{"formula": "amorphous WO3", "case": "reaction W-O + HCl → W-Cl + H-O of one molecule with one W-O bond, at one 1.7 Å bond picked for a low transition state, with the attacked W bonded to 4 O, and the leaving O to 1 W", "xc": "PBE0-D3(BJ) on r2SCAN+rVV10 geometries", "remark": "a learned potential made the glass; its cells are open ones, with large voids", "theoretical HOMO–LUMO gap at Γ of the initial molecule-free cell [eV]": 4.42}
{"formula": "amorphous Si52N56H16 (a model of Si-rich SiN:H at 13 at.% H concentration)", "case": "reaction Si-Si + HCl → Si-Cl + H-Si of one molecule with one Si-Si bond, at a 2.28 Å bond chosen as representative, where the Si under attack is bound to 2 N and 2 Si and the departing Si to 2 N and 2 Si, the latter's back bonds at 86°, 102° and 119° to the bond", "xc": "r2SCAN+rVV10", "remark": "the glass is a bond-switching model", "theoretical HOMO–LUMO gap at Γ of the initial molecule-free cell [eV]": 2.51, "theoretical zone-center band gap of the supercell with the intact molecule next to the reaction site [eV]": 2.48}
{"formula": "Zn2SiO4 in non-crystalline form", "case": "reaction Si-O + H2 → Si-H + H-O of one molecule with one Si-O bond, one typical bond, r(Si–O) = 1.6 Å, CN(attacked Si) = 4 O, CN(leaving O) = 1 Si + 2 Zn, θ at O = 96°, 149° relative to the bond", "xc": "PBE0-D3(BJ) on r2SCAN+rVV10 geometries", "remark": "a learned potential made the glass", "theoretical HOMO–LUMO gap at Γ of the initial molecule-free cell [eV]": 4.85, "theoretical zone-center band gap of the supercell with the intact molecule next to the reaction site [eV]": 4.90}
{"formula": "HfSiO4 in non-crystalline form", "case": "reaction Si-O + H2S → Si-SH + H-O of one molecule with one Si-O bond, at one 1.63 Å bond of the attacked SiO4 unit, selected for low transition-state energy, the leaving O bridging 1 Si and 1 Hf at an angle of 121°", "xc": "PBE0-D3(BJ) on r2SCAN+rVV10 geometries", "remark": "a learned potential made the glass; the highest of 2 saddles", "theoretical electronic gap of the cell at k = 0 in the transition state (TS) [eV]": 5.76}
{"formula": "Zr2Al2O7 in non-crystalline form", "case": "reaction Al-O + HCl → Al-Cl + H-O of one molecule with one Al-O bond, one scissile bond (1.85 Å, chosen for a low TS), attacked Al center bound to 5 O, leaving-group O to 1 Al and 3 Zr at 91°, 101° and 110° to the scissile bond", "xc": "PBE0-D3(BJ) on r2SCAN+rVV10 geometries", "remark": "a learned potential made the glass", "theoretical HOMO–LUMO gap at Γ of the initial molecule-free cell [eV]": 5.81}
{"formula": "ZrSiO4 in non-crystalline form", "case": "reaction Si-O + H2 → Si-H + H-O of one molecule with one Si-O bond, one bond chosen as representative, 1.64 Å long, coordination 4 O at the attacked Si and 2 Si at the leaving O, angle at that O 120°", "xc": "PBE0-D3(BJ) on r2SCAN+rVV10 geometries", "remark": "a learned potential made the glass; the highest of 2 saddles", "theoretical electronic gap of the cell at k = 0 in the transition state (TS) [eV]": 5.23}
{"formula": "In2O3 in non-crystalline form", "case": "reaction In-O + NH3 → In-NH2 + H-O of one molecule with one In-O bond, single 2.1 Å bond chosen for low E_TS, 5 O around the attacked In and 4 In around the leaving O, whose other bonds make 109°, 122° and 123° with this one", "xc": "PBE0-D3(BJ) on r2SCAN+rVV10 geometries", "remark": "a learned potential made the glass", "theoretical HOMO–LUMO gap at Γ of the initial molecule-free cell [eV]": 2.79, "theoretical zone-center band gap of the supercell with the intact molecule next to the reaction site [eV]": 2.99, "theoretical Γ-point band gap of the product supercell [eV]": 2.97}
{"formula": "InGaZnO4 in non-crystalline form", "case": "reaction Ga-O + HCl → Ga-Cl + H-O of one molecule with one Ga-O bond, site: 1.87 Å Ga–O bond (typical), attacked Ga CN 5 (O), leaving O with 1 Ga, 2 Zn and 1 In neighbours at 103°, 106° and 131° to the bond", "xc": "PBE0-D3(BJ) on r2SCAN+rVV10 geometries", "remark": "a learned potential made the glass", "theoretical HOMO–LUMO gap at Γ of the initial molecule-free cell [eV]": 3.24}
{"formula": "Na2Si2O5 in non-crystalline form", "case": "reaction Si-O + HF → Si-F + H-O of one molecule with one Si-O bond, one scissile bond (1.57 Å, chosen for a low TS), attacked Si center bound to 4 O, leaving-group O to 1 Si and 3 Na at 99°, 101° and 116° to the scissile bond", "xc": "PBE0-D3(BJ) on r2SCAN+rVV10 geometries", "remark": "a learned potential made the glass; the molecule falls apart with no barrier; the attacked bond doesn't fully break", "theoretical Γ-point band gap of the product supercell [eV]": 5.96}
{"formula": "Si2N2O in non-crystalline form", "case": "reaction Si-N + CH3OH → Si-OCH3 + H-N of one molecule with one Si-N bond, one representative bond, length 1.69 Å, reacting Si center with 1 O and 3 N neighbors, departing N with 3 Si at 90° and 156° relative to the bond", "xc": "r2SCAN+rVV10", "remark": "a learned potential made the glass", "theoretical HOMO–LUMO gap at Γ of the initial molecule-free cell [eV]": 3.21, "theoretical zone-center band gap of the supercell with the intact molecule next to the reaction site [eV]": 3.31}
{"formula": "SrTiO3 in non-crystalline form", "case": "reaction Sr-O + HF → Sr-F + H-O of one molecule with one Sr-O bond, one scissile bond of 2.55 Å picked for a low-energy TS, attacked Sr centre bearing 6 O, departing O bearing 1 Ti and 3 Sr at 93°, 100° and 143° to the scissile bond", "xc": "PBE0-D3(BJ) on r2SCAN+rVV10 geometries", "remark": "a learned potential made the glass; the molecule falls apart with no barrier; the attacked bond doesn't fully break", "theoretical Γ-point band gap of the product supercell [eV]": 5.39}
{"formula": "methylated silica glass (SiCOH) with three Si atoms per methyl group (simulation cell Si30C10O55H30)", "case": "reaction Si-O + CH3OH → Si-OCH3 + H-O of one molecule with one Si-O bond, one bond chosen as representative, 1.62 Å long, coordination 4 O at the attacked Si and 2 Si at the leaving O, angle at that O 136°", "xc": "r2SCAN+rVV10", "remark": "the glass is a bond-switching model; the highest of 2 saddles", "theoretical electronic gap of the cell at k = 0 in the transition state (TS) [eV]": 5.68}
{"formula": "HfAl2O5 in non-crystalline form", "case": "reaction Hf-O + H2 → Hf-H + H-O of one molecule with one Hf-O bond, one typical site: 2 Å bond, attacked Hf with 7 O neighbors, leaving O with 1 Al and 2 Hf neighbors, angles to the bond 103° and 121°", "xc": "PBE0-D3(BJ) on r2SCAN+rVV10 geometries", "remark": "a learned potential made the glass; the attacked bond doesn't fully break", "theoretical electronic gap of the cell at k = 0 in the transition state (TS) [eV]": 5.64, "theoretical Γ-point band gap of the product supercell [eV]": 5.42}
{"formula": "amorphous Al3O3N", "case": "reaction Al-O + HCl → Al-Cl + H-O of one molecule with one Al-O bond, at one 1.83 Å bond picked as typical, with the attacked Al bonded to 4 O and 1 N, and the leaving O to 3 Al at angles of 114° and 129° to the bond", "xc": "r2SCAN+rVV10", "remark": "a learned potential made the glass; the molecule falls apart with no barrier; the attacked bond doesn't fully break", "theoretical Γ-point band gap of the product supercell [eV]": 4.03}
{"formula": "Si28B6P4O75 model of BPSG with three B and two P for every 14 Si", "case": "reaction Si-O + HCl → Si-Cl + H-O of one molecule with one Si-O bond, one bond chosen as representative, 1.61 Å long, coordination 4 O at the attacked Si and 2 Si at the leaving O, angle at that O 147°", "xc": "PBE0-D3(BJ) on r2SCAN+rVV10 geometries", "remark": "the glass is a bond-switching model; the highest of 2 saddles", "theoretical electronic gap of the cell at k = 0 in the transition state (TS) [eV]": 7.35}
{"formula": "amorphous SiBCN with 8% H (modelled as Si28B24N54C8H10)", "case": "reaction Si-N + HBr → Si-Br + H-N of one molecule with one Si-N bond, at one 1.77 Å bond picked for a low transition state and for a low product, with the attacked Si bonded to 3 N and 1 C, and the leaving N to 1 H, 1 B and 1 Si at angles of 108° and 146° to the bond", "xc": "PBE0-D3(BJ) on r2SCAN+rVV10 geometries", "remark": "the glass is a bond-switching model; this glass's gap and easiest reactions may be those of defects", "theoretical HOMO–LUMO gap at Γ of the initial molecule-free cell [eV]": 4.09}